First-principles data

| formula | space group | system | theory | result |
|---|---|---|---|---|
| HfTe3 | P21/m | - | rev-vdW-DF2 | electronic density of states near the Fermi level (within about 0.4 eV) 0.311 states/eV per atom |
| Ba4PI5 | C2/m | (100) surface, 10.1 Å film | HSE06 hybrid DFT | nearest-neighbor distance averaged over all atoms 3.329 angstrom; slab thickness between the outermost nuclei 7.011 angstrom; shortest interatomic contact 3.134 angstrom |
| Nb-Mo-Pt-Cu compound NbMo4Pt2Cu | P-4m2 | neutral Mo-on-Nb antisite defect (Mo_Nb), supercell size: 32 atoms | HSEsol | electronic density of states near the Fermi level (within about 0.4 eV) 0.547 states/eV per atom |
| La-Ni-Au compound LaNiAu2 | Cmcm | - | r2SCAN+rVV10 | cell volume per atom 19 Å³ per atom |
| Ti4MoBi | C2/m | (010) surface, 5.1 Å film | r2SCAN meta-GGA | vacuum work function 3.5 eV |
| HfVSe4 | P21/m | - | rVV10 | formation energy -0.9 eV atom⁻¹ |
| P2S3 | P21/c | - | rev-vdW-DF2 | computed band gap 2.0 eV |
| Sc-Pd-Cu compound Sc2PdCu | P4/mmm | neutral Sc-on-Cu antisite defect (Sc_Cu), supercell size: 32 atoms | WC | electronic density of states near the Fermi level (within about 0.4 eV) 0.877 states/eV per atom |